DFT results

Calculations on amorphous Ge14Se86 with r2SCAN with HSE06's shift (remark: a learned potential made the glass) yield a refractive index (1550 nm) of 2.527.
Calculations on a-La0.45Al0.405Si0.145O1.57 with HSE06 (remark: a learned potential made the glass) yield a computed bandgap energy with band tails included of 5.28 eV.
Calculations on a-Bi0.37Ta0.34Zr0.29O1.98 with r2SCAN+rVV10 (remark: a learned potential made the glass) yield a density of 7.677 g/cc, a Young's modulus (Y) of 88.4 GPa, an average number of nearest neighbors per cation of 5.94, an average bond length d_avg of 2.148 Å and a formation energy per atom (E_form) of -2.70 eV atom⁻¹.
With a learned potential, we obtain for a-Si0.71Al0.29O1.86 a density of 2.320 g/cc, an atomic number density ρ_0 of 69.45 atoms/nm³ and a coordination number averaged over all cations of 4.041.
Calculations on a-Ta0.5Ti0.38Zr0.12O2.25 with r2SCAN with HSE06's shift (remark: a learned potential made the glass) yield a computed Tauc gap of 4.36 eV and a refractive index (633 nm) of 2.211.
Calculations on a-SnGaInOx (Sn:Ga:In = 71:15:14) with r2SCAN+rVV10 (remark: a learned potential made the glass) yield a density of 6.472 g/cc, a Young's modulus (Y) of 128 GPa, an average number of nearest neighbors per cation of 5.68, an average bond length d_avg of 2.062 Å and a formation energy per atom (E_form) of -1.78 eV atom⁻¹.
With r2SCAN with HSE06's shift, we obtain for a-Si0.64B0.2Ge0.16O1.9 (remark: a learned potential made the glass) a computed Tauc gap of 6.16 eV and a refractive index (633 nm) of 1.485.
Calculations on a-Al0.67Si0.17Zr0.16O1.67 with r2SCAN+rVV10 (remark: a learned potential made the glass) yield a density of 3.549 g/cc, a Young's modulus (Y) of 141 GPa, an average number of nearest neighbors per cation of 4.83, an average bond length d_avg of 1.859 Å and a formation energy per atom (E_form) of -3.24 eV atom⁻¹.
With r2SCAN+rVV10, we obtain for a-Si0.52Al0.29Y0.19O1.76 (remark: a learned potential made the glass) a density of 3.135 g/cc, a Young's modulus (Y) of 92.4 GPa, an average number of nearest neighbors per cation of 4.60, an average bond length d_avg of 1.872 Å and a formation energy per atom (E_form) of -3.20 eV atom⁻¹.
Calculations on a-La0.62Ti0.26Nb0.12O1.75 with r2SCAN (remark: a learned potential made the glass) yield a static dielectric constant of 23.2.
With r2SCAN, we obtain for amorphous Si81Al19 oxide (remark: a learned potential made the glass) a static dielectric constant of 4.17.
With r2SCAN with HSE06's shift, we obtain for Zr–Ti–Nb–O glass (16.4 at.% Zr, 13.1 at.% Ti, 3.3 at.% Nb and 67.2 at.% O) (remark: a learned potential made the glass) a computed Tauc gap of 4.24 eV and a refractive index (633 nm) of 2.265.
Calculations on a-Se0.55Te0.36Ge0.09 with r2SCAN with HSE06's shift (remark: a learned potential made the glass; this method failed a lab check: Tauc gap, between like materials) yield a computed Tauc gap of 0.888 eV.
Calculations on a-Zr0.58Ti0.42Ox with r2SCAN with HSE06's shift (remark: a learned potential made the glass) yield a computed Tauc gap of 4.23 eV and a refractive index (633 nm) of 2.314.
With r2SCAN, we obtain for a-B0.65Mg0.27Al0.08O1.36 (remark: a learned potential made the glass) a static dielectric constant of 6.23.
Calculations on a-Te0.49Se0.4Si0.06Ge0.05 with r2SCAN with HSE06's shift (remark: a learned potential made the glass; this method failed a lab check: Tauc gap, between like materials) yield a computed Tauc gap of 0.804 eV.
With r2SCAN with HSE06's shift, we obtain for a-In0.79Ga0.16Hf0.05O1.53 (remark: a learned potential made the glass) a refractive index (633 nm) of 2.086.
With r2SCAN+rVV10, we obtain for a-Ge0.47Se0.27Te0.2Sb0.06 (remark: a learned potential made the glass) a density of 5.192 g/cc, a Young's modulus (Y) of 31.8 GPa, a mean coordination number of 3.02, an average bond length d_avg of 2.590 Å and a formation energy per atom (E_form) of -0.0240 eV atom⁻¹.
Calculations on amorphous Hf81Al19 oxide with r2SCAN+rVV10 (remark: a learned potential made the glass) yield a density of 8.680 g/cc, a Young's modulus (Y) of 160 GPa, an average number of nearest neighbors per cation of 6.15, an average bond length d_avg of 2.071 Å and a formation energy per atom (E_form) of -3.65 eV atom⁻¹.
Calculations on a-Si0.69Al0.31O1.84 with r2SCAN+rVV10 (remark: a learned potential made the glass) yield a density of 2.371 g/cc, a Young's modulus (Y) of 73.5 GPa, an average number of nearest neighbors per cation of 4.05, an average bond length d_avg of 1.663 Å and a formation energy per atom (E_form) of -2.98 eV atom⁻¹.
With r2SCAN, we obtain for amorphous Co76B17C7 (remark: a learned potential made the glass) a density of 8.270 g/cc, a mean coordination number of 11.8, an average bond length d_avg of 2.378 Å and a formation energy per atom (E_form) of 0.113 eV atom⁻¹.
Calculations on amorphous silicon calcium aluminum oxynitride (Si0.64Ca0.28Al0.08O0.84N0.56) with r2SCAN+rVV10 (remark: a learned potential made the glass) yield a density of 2.850 g/cc, a Young's modulus (Y) of 119 GPa, an average number of nearest neighbors per cation of 4.61, an average bond length d_avg of 1.976 Å and a formation energy per atom (E_form) of -2.34 eV atom⁻¹.
Calculations on a-Hf0.64Lu0.36O1.82 with r2SCAN (remark: a learned potential made the glass) yield a static dielectric constant of 18.2.
With r2SCAN, we obtain for Fe0.64P0.21Mo0.1Co0.05 amorphous alloy (remark: a learned potential made the glass) a density of 7.469 g/cc, a mean coordination number of 12.2, an average bond length d_avg of 2.586 Å and a formation energy per atom (E_form) of -0.0964 eV atom⁻¹.